Computed values

r2SCAN+rVV10 gives Li2BaGeTeS3 (Cm) an electron effective mass in a direction tilted 5 degrees from the a axis of 0.38 mₑ, an effective electron mass in the b direction of 0.48 mₑ and an electron mass 5° off the ab-plane normal of 0.52 mₑ.
r2SCAN+U+rVV10 predicts that KHgMnBr5 (C2/c) has an effective mass of electrons at an angle of 11° to [10−1] of 0.46 mₑ, an effective electron mass in the b direction of 0.69 mₑ and an effective mass of electrons at an angle of 13° to [101] of 0.74 mₑ.
r²SCAN predicts that CsHgIrF6 (P312) has an electron eff. mass (ab plane) of 1.2 mₑ and an electron m* (∥ c) of 1.5 mₑ.
r²SCAN gives SrCdSbH (P3m1) an electron eff. mass (ab plane) of 0.22 mₑ and an electron m* (∥ c) of 0.53 mₑ.
r²SCAN gives NaBa3SbO6 (R-3c) an electron eff. mass (ab plane) of 0.51 mₑ and an electron m* (∥ c) of 0.37 mₑ.
r2SCAN+U+rVV10 predicts that NiMn5O12 (C2/m) has an electron effective mass in a direction tilted 6 degrees from the a axis of 2.4 mₑ, an effective electron mass in the b direction of 2.8 mₑ and an electron mass 6° off the ab-plane normal of 5.1 mₑ.
r2SCAN+rVV10 gives C20H12FeN8Pt (P-1) an electron effective mass at 4° from the b axis of 9.8 mₑ.
r²SCAN gives KHoP4O12 (C2/c) an effective electron mass in the b direction of 0.50 mₑ, an electron effective mass in a direction tilted 18 degrees from the a axis of 0.52 mₑ and an electron mass 18° off the ab-plane normal of 0.56 mₑ.
r²SCAN gives LaY3V4O16 (C222) a m_e* along a of 1.1 mₑ, an effective electron mass in the b direction of 1.4 mₑ and an electron m* (∥ c) of 1.4 mₑ.
r2SCAN+U gives NiCrO(PO4) (C2/c) an effective mass of electrons at an angle of 5° to [10−1] of 0.63 mₑ, an effective electron mass in the b direction of 2.4 mₑ and an effective mass of electrons at an angle of 9° to [101] of 7.0 mₑ.
r²SCAN predicts that HgS2O7 (P2_1/c) has an electron mass 4° off the ab-plane normal of 0.94 mₑ, an electron effective mass in a direction tilted 4 degrees from the a axis of 1.1 mₑ and an effective electron mass in the b direction of 1.2 mₑ.
r2SCAN+rVV10 gives Cs5CuP2 (P63/mmc) an electron eff. mass (ab plane) of 0.46 mₑ and an electron m* (∥ c) of 0.32 mₑ.